First-principles data

Within vdW-DF, YAlO3 (Pmc21, No. 26) (remark: doubtful) is found to have a mh* (harmonic average over directions) of 1.020 m_e.
The As_{Fe} defect in α-FeSi2 (1 in 8) was studied in OFR2, where its density of electronic states g(E) within roughly 0.4 eV on either side of the Fermi level equals 0.351 states/eV per atom, its degree of spin polarisation around EF equals 30.98 %, its net spin magnetic moment per cell equals 3.557 μB and its maximum site-projected spin moment equals 0.831 μB.
EuRhSi3 (I4mm, No. 107) was studied in hybrid DFT (HSE06), where its density of electronic states g(E) within roughly 0.2 eV on either side of the Fermi level equals 0.292 states/eV per atom, its degree of spin polarisation around EF equals 10.82 % and its maximum site-projected spin moment equals 6.842 μB.
Within r²SCAN+rVV10, the Zr_{Ta} defect in TaNb2MoC2 (P3m1, No. 156) (1 in 4) is found to have an energy of substitution of 0.06 eV.
Within optB88-vdW, Al substituting for Sn (site 3 of 3) in SrSn5Te6 (C2/m) (1 in 15) (remark: doubtful: it includes the strain energy of another functional's geometry) is found to have an energy of substitution of 0.32 eV.
Within vdW-DF-C09, PtNi3Ge2Si2 (P4mm) is found to have a calculated Eg of 0.00 eV.
LaIn3Bi2 (C2/c, No. 15) was studied in optPBE-vdW (remark: doubtful: it includes the strain energy of another functional's geometry), where its formation enthalpy equals -0.31 eV atom⁻¹.
The Nb_{Mg} defect in chalcopyrite MgSiAs2 (1 in 16) was studied in DFT-LDA, where its net spin magnetic moment per cell equals 1.018 μB and its maximum site-projected spin moment equals 0.575 μB.
Within BEEF-vdW, the Na_{Pb} defect (next to 6 Se) in Pb5Se2Te3 (C2/m, No. 12) (1 in 15) is found to have a calculated largest energy gap near the Fermi level of 0.897 eV and a calculated E_LUMO − E_HOMO of 0.000 eV.
Within optB86b-vdW, the Si_{O} defect (site 3 of 4) in orthorhombic CaGe2O5 (1 in 20) is found to have a calculated largest energy gap near the Fermi level of 1.415 eV and a calculated E_LUMO − E_HOMO of 1.415 eV.
Nb5W2(100) surface (I4/mmm, No. 139) (6.4 Å film) was studied in HISS, where its WF equals 3.71 eV.
The V_{Ga}⁰ defect in TlGaF6 (R-3, No. 148) (32-atom cell) was studied in DFT (r2SCAN), where its net spin magnetic moment per cell equals 3 μB and its maximum site-projected spin moment equals 0.520 μB.
Within vdW-DF-C09, Ru substituting for Ir in NaBaIrH6 (F-43m) (1 in 4) is found to have a calculated largest energy gap near the Fermi level of 2.631 eV.
The P_{Te} defect (site 2 of 2) in Zn5Te2SSe2 (P1, No. 1) (16.7% P) was studied in DFT (r2SCAN), where its calculated largest energy gap near the Fermi level equals 1.902 eV and its calculated E_LUMO − E_HOMO equals 0.000 eV.
In2F3(010) surface (C2/m, No. 12) (8.6 Å film) was studied in EV93, where its ionisation energy equals 4.50 eV.
Within DFT (PBEsol), HfV2B6 (P6/mmm, No. 191) (remark: without LO-TO splitting) is found to have a highest-frequency Γ mode without LO–TO splitting of 996 cm^-1.
Within DFT (r2SCAN), the Br_{Cl} defect (site 2 of 2) in TlCdCl3 (Imma, No. 74) (1 in 18) is found to have a calculated largest energy gap near the Fermi level of 2.772 eV and a calculated E_LUMO − E_HOMO of 2.772 eV.
Within hybrid DFT (HSE06), Si substituting for C (site 1 of 2) in V3W4C2N5 (P3m1) (16.7% Si) is found to have a density of electronic states g(E) within roughly 0.4 eV on either side of the Fermi level of 0.239 states/eV per atom.
Within TM, HfCu2Al (P63/mmc, No. 194) is found to have a density of electronic states g(E) within roughly 0.4 eV on either side of the Fermi level of 0.358 states/eV per atom.
MnVB6 (Cm, No. 8) was studied in HSEsol, where its density of electronic states g(E) within roughly 0.4 eV on either side of the Fermi level equals 0.139 states/eV per atom, its degree of spin polarisation around EF equals 32.16 %, its maximum site-projected spin moment equals 2.262 μB and its alloy formation enthalpy from the C2/m parent compounds VB3 and MnB3 equals 25.03 meV atom⁻¹.
Within DFT-LDA, In3BiSSeTe4 (Cm) is found to have a formation enthalpy of -0.32 eV atom⁻¹.
The (11-20) surface of Ga4BP4Sb (R3m) (5.7 Å film) was studied in r²SCAN+D4, where its WF equals 4.73 eV.
Within DFT-LDA, the P_{Te} defect in Zr6AlTe2 (P31m, No. 157) (1 in 6) is found to have a density of electronic states g(E) within roughly 0.4 eV on either side of the Fermi level of 0.713 states/eV per atom.
Within DFT (PBEsol), the V_{W}⁰ defect (site 3 of 4) in Ti2W4CN5 (P3m1, No. 156) (48-atom cell, from the pure elements) is found to have an E_f of 0.27 eV.
PdNi2Ge2(010) surface (Pm, No. 6) (12.9 Å film) was studied in DFT (PBEsol), where its density of electronic states g(E) within roughly 0.2 eV on either side of the Fermi level equals 0.503 states/eV per atom.
La2PtPd(11-20) surface (R-3m, No. 166) (6.3 Å film) was studied in rMS-RPBEl (remark: doubtful: it includes the strain energy of another functional's geometry), where its surface energy equals 0.94 J m⁻².
AlInB8P6Sb4 (Pm, No. 6) was studied in r²SCAN+rVV10, where its formation enthalpy equals 0.04 eV atom⁻¹.
Within hybrid DFT (HSE06), Nb2Cr3C2 (C2/m, No. 12) is found to have a formation enthalpy of 0.18 eV atom⁻¹.
Within hybrid DFT (HSE06), CsLiCu2Br4 (I222, No. 23) is found to have a cell volume per atom of 34.3 A^3/atom.
A neutral Se vacancy (site 2 of 4) in RbCrSnSe4 (Pm) (28-atom cell, from the pure elements) was studied in r²SCAN+rVV10 (remark: doubtful: the cells may differ in a second way, such as a distortion that only some of them made, so their differences needn't come from the stated change), where its E_f equals 1.97 eV.
Within DFT (PBEsol), Rb4NaAgLi2Te4 (I-42m, No. 121) is found to have a cell volume per atom of 32.8 A^3/atom.
Cd substituting for Na in CsRbNa2S2 (P4mm) (1 in 8) was studied in PET-OMat-S (machine-learned potential), where its energy of substitution equals 1.66 eV.